Simulation summary

* CHCHCCHCC adsorbate on Ir(100): rev-vdW-DF2 d(C_ads–Ir_surf), shortest 2.01 Å, maximum C-C bond length within the adsorbate 1.50 Å, intramolecular C–H bond length of the adsorbed species 1.10 Å